DFT results

amorphous InGaZnO₄ with a low mass density of 5.53 g cm⁻³, In atom (neighbours O at 2.09, 2.13, 2.18, 2.21, 2.26 and 2.34 Å; nearest metal Zn at 2.93 Å; 5.14 Å from the defect) at an O vacancy (charge +1; the missing O was bonded to 2 In and 1 Ga; nearest metals Ga at 1.3 Å, In at 1.9 Å, In at 2.7 Å, Ga at 3.3 Å and Zn at 3.6 Å) by HSE06 on r2SCAN geometries (remark: a learned potential made the glass; this form is never the stable one in HSE06) → s-orbital spin population in the atom's PAW sphere 0.002 electrons, l = 1 projected spin population in the atom's PAW augmentation sphere 0.001 electrons, d contribution to the atomic spin moment inside the PAW sphere 0.001 electrons